Simulation summary

Ag1 Cu1 Si1 Te4 Zn1 (space group I-4) was studied in r2SCAN+rVV10, where its density equals 5.80 g/cm³, its energy above competing phases equals 2 meV/atom and its cohesive energy equals 3.16 eV/atom.
Within r2SCAN meta-GGA, Co1 Ge1 (space group Pm-3m) is found to have a formation energy of 0.11 eV/atom.
CrSiS3 (space group R-3) was studied in r2SCAN+rVV10, where its magnetic moment equals 0.00 μB/atom.
A (110)-oriented surface of Si2 Ta1 Zr3 (space group Fmm2) was studied in r2SCAN meta-GGA, where its surface energy equals 2.32 J/m2.
KCu4S3 (space group P4/mmm) was studied in r2SCAN meta-GGA, where its volume equals 17.3 Å³/atom.
Within r2SCAN+rVV10, a (11-20)-oriented surface of Al1 As1 Se1 Zn1 (space group R3m) is found to have a semilocal electron affinity of 3.63 eV and a semilocal ionisation energy of 5.71 eV.
Within HSE06 hybrid DFT, Mo1 N4 Zn3 (space group Pmm2) is found to have a magnetic moment of 0.00 μB/atom.
Within r2SCAN+rVV10, Rb1 S3 Sb1 (space group P2₁) is found to have a density of 3.43 g/cm³, an energy above competing phases of 40 meV/atom and a cohesive energy of 3.21 eV/atom.
A (110)-oriented surface of Li2 N2 Sn1 (space group I-42d) was studied in r2SCAN meta-GGA, where its surface energy equals 1.45 J/m2.
A (21-31)-oriented surface of Cu3 Mg2 Pd1 (space group R-3m) was studied in r2SCAN meta-GGA, where its surface energy equals 1.42 J/m2.
K2TiO3 (space group Cmcm) was studied in r2SCAN meta-GGA, where its shear modulus equals 28 GPa and its Young's modulus equals 73 GPa.
Fe2Co3Si (space group P-3m1) was studied in r2SCAN, from the Fermi surface, where its mean plasma frequency equals 5.55 eV.
The (11-1) surface of FeGaO4 (space group P21/c) was studied in r2SCAN meta-GGA, where its surface energy equals 0.67 J/m2.
Within r2SCAN+rVV10, a (010)-oriented surface of Cu1 Hf4 Rh1 (space group Cmmm) is found to have a work function of 4.34 eV.
ordered Y₂Zr₀.₂₅Ti₀.₇₅SnO₇ (space group P2/m) was studied in r2SCANh, where its theoretical band gap with spin-orbit coupling equals 4.35 eV, its density equals 5.72 g/cm³ and its energy above competing phases equals 16 meV/atom.
Within rev-vdW-DF2, Sb2SiSe4 (space group R-3m) is found to have a formation energy of -0.17 eV/atom.
Within r2SCAN meta-GGA, Nb2 O8 Sn1 Zn1 (space group C2/c) is found to have a density of 6.02 g/cm³ and a cohesive energy of 5.81 eV/atom.
CuFeO3 (space group R-3) was studied in r2SCAN+U+rVV10, where its elongation of the equilibrium shape equals 1, its flatness of the equilibrium shape equals 1.19, its share of the equilibrium shape on its main form of face equals 17 %, its mean surface energy of the equilibrium shape equals 1.58 J/m², its formation energy of a 5 nm particle equals -1.057 eV per atom and its sphericity of the equilibrium shape equals 0.97.
Within r2SCAN meta-GGA, AgMg8Al15O32 (space group R-3m) (remark: the magnetic order is undecided) is found to have a magnetic moment of 0.04 μB/atom.
Within a hydrogen-like model (on r2SCAN's band mass), Tl replacing Ge in ordered Sn₀.₂Ge₀.₈Te₀.₈Se₀.₂ (space group R3m) (remark: a hydrogen-like estimate) is found to have a defect's acceptor level, above the valence-band top of 0.00 eV and a defect's deepest level, from the nearer band edge of 0.00 eV.
Within r2SCAN+D4, a (0001)-oriented surface of Cu1 Pt2 Te6 (space group P-31m) is found to have a work function of 4.88 eV.
Within RPBE, the (20-21) surface of SmMn6Ge6 (space group P6/mmm) is found to have a surface energy of 1.30 J/m2.
A (110)-oriented surface of In2 O1 Sr6 (space group Fm-3m) was studied in r2SCAN meta-GGA, where its adsorption energy of whole N2 in r2SCAN equals -2.11 eV.
Cu1 In1 Mg2 S4 (space group I-42m) was studied in HSE06 hybrid DFT, where its volume equals 22.1 Å³/atom.